Crystal, Space group, System, Theory, Remark, Result
WO3, #60, +3.6% uniaxial strain along [001], DFT-PBEsol, doubtful, hole mass (harmonic mean over directions) 1.601 m_e
MgSnF6, Fm-3m, -, DFT-PBEsol, doubtful, hole mass (harmonic mean over directions) 2.785 m_e
CH7Ga3O, #2, "-3.6% biaxial strain in the (010) plane, other dimensions held", r2SCAN+D3(BJ), doubtful, hole mass (harmonic mean over directions) 0.942 m_e
AuNa2K3O2Te, #115, "+2% biaxial strain in the (001) plane, other dimensions held", DFT (r2SCAN), -, "hole mass (harmonic mean over directions) 1.678 m_e; energy relative to the unstrained cell 3.924 meV/atom; mean in-plane stress, positive in tension 1.114 GPa"
SnMg3SrN4, #8, -, WC, doubtful, hole mass (harmonic mean over directions) 1.119 m_e
In2AlB2N5, R3m, -, LAK, doubtful, hole mass (harmonic mean over directions) 0.631 m_e
C16H14IN3S2, #1, -, rVV10, doubtful, hole mass (harmonic mean over directions) 6.033 m_e
Ti3SrBa2O9, #38, -1.5% biaxial strain in the (010) plane, DFT-PBEsol, -, "hole mass (harmonic mean over directions) 1.186 m_e; energy relative to the unstrained cell 6.420 meV/atom; mean in-plane stress, positive in tension -5.547 GPa"
Pt2SnSe6, #12, -, OFR2, -, hole mass (harmonic mean over directions) 0.481 m_e
BeZnSeTe, #156, -, DFT-PBEsol, -, hole mass (harmonic mean over directions) 0.306 m_e
Hf2SnSrO6, #146, -, DFT-PBEsol, -, hole mass (harmonic mean over directions) 1.321 m_e; shear modulus (Hill average) 35.86 GPa; Young's modulus (Hill average) 93.74 GPa; elastic constant C11 195.4 GPa; elastic constant C12 101.7 GPa
Zn4O3S, I-42m, -1.6% uniaxial strain along [110], DFT (r2SCAN), -, "hole mass (harmonic mean over directions) 0.511 m_e; energy relative to the unstrained cell 1.143 meV/atom; uniaxial stress, positive in tension -1.677 GPa"